Computed values

compound	symmetry	theory	theoretical lowest direct bandgap [eV]	D_calc [g/cm^3]	energy above the lowest-energy combination of other phases [meV atom⁻¹]
AlCuF6Fr2	C2/m, No. 12	HSEsol	3.86	5.64	73